First-principles data

Crystal  Symmetry  Case  Method  Remark  Result
tetragonal NaPrTe2  I4_1/amd, #141  -  DFT-HSE06  4f levels left out  calculated band gap 1.59 eV
trigonal Al2OsRu2Ti(11-20) surface  P-3m1, #164  -  RPBE  on (11−20), next to Os and Ti  barrier to splitting adsorbed N2 in RPBE 0.90 eV; transition-state energy for splitting N2 in RPBE 0.01 eV
monoclinic K2Mo5TaTe6(10-1) surface  Pm, #6  -  DFT-r2SCAN  -  surface energy 0.15 J/m²
CaRuGe3  Pm-3n  -  DFT-r2SCAN  -  net moment 0.00 μB per atom
ThHfTa2N6  Pmc21  (100) surface  DFT-r2SCAN  -  surface energy 1.43 J/m²
trigonal Bi2Sr9Te6  P-3m1, #164  neutral point defect Va_{Te}, Te-rich growth conditions  r2SCAN+rVV10  -  defect formation energy 4.35 eV
triclinic O13Y2Zr5  P1, #1  -  DFT-r2SCAN  -  bulk modulus 212 GPa
trigonal CdH6N2O6P2(0001) surface  P-3, #147  -  r2SCAN+D4  -  surface energy 0.14 J/m²